Simulation summary

RPBE on r2SCAN geometries gives a recoiling O atom in SiO2 (silica) (α-quartz structure, PKA coordinated by 2 Si, 180-atom supercell, T = 0 K, recoil direction ~3° from [11-20] and 22° from the direction to a bonded neighbor, impact parameter 0.3 Å to the O atom 4.9 Å ahead, single trajectory at a PKA energy of 39.1 eV) (remark: not checked against measurements) a trajectory's peak potential energy above that of the defect-free crystal of 26.41 eV.

r2SCAN meta-GGA predicts that Si at the Σ7 (321)[-111] symmetric tilt grain boundary in bcc Mo (Γ = 1/0.93 atoms/nm²) (remark: not checked against measurements) has an energy change on moving the solute from a substitutional site in bulk Mo to its most stable site on either fracture surface of -1.54 eV.